* Ni$_4$Au$_3$In$_2$ (space group C2/m, No. 12): MACE-MPA-0 (machine-learned potential) Debye temperature (elastic) 182.2 K
* CaMgC3 (space group Pmn21): r2SCAN Debye temperature (elastic) 493.1 K